We ran HSE06+SOC on InxAl1−xN (x = 0.1875)/GaN on a (0001) AlN substrate and found that its electron barrier from the first layer into the second is -0.187 eV, its theoretical first layer's gap is 3.61 eV and its theoretical second layer's gap is 3.32 eV. When PtS2 on In2Se3-tet is calculated with r²SCAN+rVV10 with HSE06 band edges (remark: this method failed a lab check: barrier for holes), the hole barrier from the lower sheet into the upper is 1.37 eV. We ran r²SCAN+rVV10 on Pnnm Pd2B(110) on Pnnm FeAs2(001), fit 3 (remark: this method failed a lab check: work of separation) and found that its work of separation is 2.20 J/m². We ran r²SCAN+rVV10 with HSE06 band edges on fcc Pt(100) on a tetragonal Cu2CdSnS4(001) substrate (remark: this method failed a lab check: a barrier's change between two metals on one substrate) and found that its electron barrier is 0.467 eV and its hole barrier is 0.603 eV. When tetragonal MgF2(110) covered by α-Ta(110) is calculated with r²SCAN+rVV10 (remark: this method failed a lab check: work of separation), the work of separation is 0.823 J/m². We ran HSE06+SOC on Zn0.3125Cd0.125Mg0.5625S0.4375Se0.5625/CdS0.75Se0.125Te0.125 on a (110) InP substrate and found that its electron barrier from the first layer into the second is -0.704 eV, its hole barrier from the first layer into the second is -0.518 eV, its theoretical first layer's gap is 2.78 eV and its theoretical second layer's gap is 1.55 eV. When Ca/CdSe(10-10) is calculated with DFT-r2SCAN, the interface energy is -4.46 J/m². We ran r²SCAN+rVV10 on ε-GaSe(0001) covered by post-perovskite CaPtO3(010) and found that its work of separation is 0.556 J/m², its shortest distance across is 3.13 Å and its interface dipole is -1.85 eV. When P63mc InN(11-20) on Fm-3m LiH(100) is calculated with r²SCAN+rVV10, the work of separation is 0.935 J/m², the shortest distance across is 1.91 Å and the interface dipole is 0.994 eV. When P-3m1 SnSe2(0001) on P42/mnm TiO2(110) is calculated with r²SCAN+rVV10 with HSE06 band edges, the valence offset (film less substrate) is 1.76 eV and the conduction offset (film less substrate) is -0.346 eV. When Au(001) on Al2O3(100) (β-gallia structure) is calculated with r²SCAN+rVV10 (remark: this method failed a lab check: a work of adhesion's change between two substrates), the work of separation is 0.560 J/m², the work of adhesion (at most twice the metal's surface energy) is 0.563 J/m² and the contact angle is 127 degrees. Experimentally, Au on Al2O3 has a work of adhesion of 0.265 J/m² (liquid metal, sessile drop). When cubic Rb2Te(111) covered by fcc Au(111) is calculated with r²SCAN+rVV10 (remark: this method failed a lab check: work of separation), the work of separation is 0.525 J/m².